Simulation summary

GW (G0W0@PBEsol) predicts that CsCaTlF4 (space group I4mm) has a theoretical minimum direct band gap of 6.870 eV. DD-RSH-CAM gives Rb₂InBiCl₆ (space group R3) a theoretical minimum direct band gap of 3.559 eV. DD-RSH-CAM predicts that Zn₆S₂TeSe₃ (space group P1) (+1.5% uniaxial strain along [001], other dimensions held) has a theoretical minimum direct band gap of 2.865 eV. vdW-DF-cx gives InGaSSe (space group R3m) (-2% biaxial strain in the (0001) plane) a theoretical minimum direct band gap of 0.918 eV. CAM-B3LYP gives Mg₄ZnSSeTe₃ (space group Cm) a theoretical minimum direct band gap of 5.118 eV. PBEsol predicts that Li2ClBr (space group P-4m2) (at 1 GPa) has a theoretical minimum direct band gap of 5.191 eV. HSE12 predicts that RbSrIrH₆ (space group F4̄3m) has a theoretical minimum direct band gap of 4.898 eV. evGW@r²SCAN gives LiSrP (space group R3̄m) a theoretical minimum direct band gap of 2.308 eV. LDA predicts that Cs₂PbCl₂At₂ (space group I4/mmm) has a theoretical minimum direct band gap of 1.864 eV. HSE06 gives AgCuZnGeSe₄ (space group I4̄) (on the lattice of AgCuZnSnSe4) a theoretical minimum direct band gap of 0.918 eV. HSE06 predicts that TlNbOBr₄ (space group C2) (at 3 GPa) has a theoretical minimum direct band gap of 1.848 eV. HSE06 gives Li₃YAs₂ (space group P3̄m1) (on the lattice of Li3YP2) a theoretical minimum direct band gap of 1.686 eV.